First-principles data

According to SevenNet-l3i5 (machine-learned potential), the Ti2Ni2GeSi (100) surface (Pmn21, #31) (film 3.7 angstroms in thickness) has an E_surf of 1.7 J m-2. At the PET-OMat-S (machine-learned potential) level, the tetragonal tungsten disilicide (101) surface (film 11.9 angstroms in thickness) shows an E_surf of 2.1 J m-2. At the DFT (PBEsol) level, the indium antimonide-I (110) surface (film 11.5 angstroms in thickness) shows an E_surf of 0.4 J m-2. According to r2SCAN meta-GGA, the NaSbTe2 (11-20) surface (P3m1, #156) (film 7.8 angstroms in thickness) (remark: doubtful: it includes the strain energy of another functional's geometry) has an E_surf of 0.0 J m-2. According to PBE+D3(BJ), the KNaSe (110) surface (F-43m, #216) (film 5.2 angstroms in thickness) (remark: doubtful: it includes the strain energy of another functional's geometry) has an E_surf of 0.3 J m-2. At the DFT (PBEsol) level, the In4GaSb5 (100) surface (Imm2, #44) (film 4.6 angstroms in thickness) shows an E_surf of 0.4 J m-2. According to DFT-LDA, the orthorhombic palladium monosilicide (001) surface (film 12.2 angstroms in thickness) (remark: doubtful: it includes the strain energy of another functional's geometry) has an E_surf of 1.9 J m-2. According to DFT (PBE), the (11-20) surface of InAuSb2 (P3m1) (6.4 Å film) (remark: doubtful: it includes the strain energy of another functional's geometry) has an E_surf of 0.2 J m-2. At the PET-OMat-S (machine-learned potential) level, the L12 Fe3Ni (111) surface (film 8.0 angstroms in thickness) shows an E_surf of 2.2 J m-2. According to PET-MAD-S 1.6 (machine-learned potential), the CdZn4S4Se (11-20) surface (R3m, #160) (film 5.8 angstroms in thickness) has an E_surf of 0.5 J m-2. According to PET-OMAD-S (machine-learned potential), the IGZO (11-20) surface (R3m, #160) (film 6.6 angstroms in thickness) has an E_surf of 1.1 J m-2. According to DFT (PBEsol), the VReB4 (11-20) surface (P-6m2, #187) (film 5.7 angstroms in thickness) has an E_surf of 3.7 J m-2.